Computed values

compound, case, functional, remark, result
"As dangling bond (backed by one Al, one Ga and one In) near the interface of Al2O3 on As-terminated In0.5Ga0.5As(001)", "1.0 Å into the In0.5Ga0.5As from interface 2, the lower As-terminated (001) face of In0.5Ga0.5As against Al2O3, total charge 0, reaction: As-H + HF → As-F + H2", RPBE + transition-state theory with a kT/h prefactor, "one path at one site in one model; an end point may not be fully relaxed; more than one step, with one saddle converged; not checked against measurements", "log10 kr (s⁻¹, ZPE-corrected, T = 125 °C) 11.0; log10 kr (s⁻¹, ZPE-corrected, T = 400 °C) 12.0"
H atom loss from gaseous (SiH3)2O to form SiH2(OSiH3), -, CCSD(T)//ωB97X-D3(BJ), not checked against measurements, 0 K bond dissociation energy 3.96 eV
the reaction CHCHO* → HCO* + CH* on Rh(111), -, harmonic transition-state theory on RPBE//rev-vdW-DF2, -, "log10(kf/s⁻¹) at 200 °C 6.7; log10(kf/s⁻¹) at 300 °C 7.7; log10(kf/s⁻¹) at 400 °C 8.5; log10 kb (s⁻¹ per site, unit coverages) at 300 °C 4.9"
gas-phase reaction AlBrCl2 → AlBrCl + Cl, -, a collision-limit estimate on ωB97M-V//PBE0-D3(BJ) with Lindemann falloff, not checked against measurements, "common logarithm of an upper bound to k in s⁻¹ at 300 °C, N2 bath gas at 100 Pa -30.0"
product complex in the Rh(CH2CHCH2)2(SiHCl2) + CH3CHCH2 silylation channel of the gas-phase Rh(CH2CHCH2)3 + SiH2Cl2 reaction, spin singlet, ωB97X-D3(BJ), -, separation of the hydrogen and carbon atoms between which the reaction forms a bond 1.10 Å; MBO(H–C) for the bond formed during the reaction 0.96
gaseous V(iPr)Cl2, name: dichloro(isopropyl)vanadium, ωB97M-V//ωB97X-D3(BJ), not checked against measurements, adiabatic electron affinity including structural rearrangement of the anion 2.05 eV
CH3C(CH3)N adspecies on the Si termination of TaSi2(10-12), -, rev-vdW-DF2, -, sum of net atomic Bader charges over the adsorbate -0.78 e; adsorption-induced work function change at a coverage of one adsorbate per 1.53 nm² -0.81 eV; harmonic ν_max of the adsorbate 3033 cm⁻¹
gaseous MoF5(NHMe)⁺, "doublet, cation of: pentafluoro(methylamido)molybdenum", ωB97X-D3(BJ), the ion is at best metastable, highest fluorine atomic spin population (Hirshfeld) 0.01; Hirshfeld spin population on the methylamido ligand 0.95
the gas-phase dissociative ionization e⁻ + MoH2Cl2 → MoH2Cl⁺ (rearranged) + Cl + 2 e⁻, -, CCSD(T)//ωB97X-D3(BJ), not checked against measurements, thermochemical threshold Eth(0 K) 12.02 eV
"amorphous Si40C44H60 (SiC:H, [H] = 42 at.%)", "reaction Si-Si + HF → Si-F + H-Si of one molecule with one Si-Si bond, one typical site, d(Si–Si) = 2.21 Å, attacked Si coordination 1 H + 2 C + 1 Si, leaving Si coordination 3 C + 1 Si, angles to the bond at the leaving atom 88°, 100°, 115°", transition-state theory on r²SCAN+rVV10, not checked against measurements; the glass is a bond-switching model; other bonds change too; the attacked bond doesn't fully break; no tunnelling or back reaction, "pre-exponential factor including the ZPE term at 25 °C (log10 of the value in s⁻¹) 14.0; log10 of the reaction rate constant k in s⁻¹ at 400 °C, starting from the molecular precursor state beside the bond -1.8; log₁₀ k_eff (effective rate per bond in s⁻¹, equilibrium with 1 bar gas, 400 °C) -5.7; pre-exponential factor including the ZPE term at 400 °C (log10 of the value in s⁻¹) 13.1; log10 of the reaction rate constant k in s⁻¹ at 900 °C, starting from the molecular precursor state beside the bond 4.3; log₁₀ k_eff (effective rate per bond in s⁻¹, equilibrium with 1 bar gas, 900 °C) -0.8"
disordered RuO2 on Ru(0001) with an OH density of 3.8 nm⁻² (ruthenium native-oxide model), "reaction MoOCl4 → MoCl4* + O*, surface cell area 1.57 nm²", rev-vdW-DF2//r²SCAN+rVV10, not checked against measurements; its electronic state is in doubt; one patch of a glass that a learned potential made; the product is barely a minimum; the reference surface relaxed to a lower form; the surface rearranged as it relaxed, "reaction energy before product desorption, relative to the separated reactants -1.01 eV"
P42/nmc tetragonal HfO2 containing 12.5% cerium on the metal sites, "in-plane cell vectors of the polar phase's (111) plane scaled by 0% biaxial strain, own orientation of lowest energy, one special quasi-random Hf28Ce4O64 cell", r²SCAN+rVV10, "the tetragonal cell is distorted, and is tetragonal only on average", "Z*(Ce), mean 5.32 e; Z*(Hf), mean 5.29 e; Z*(O), mean -2.65 e"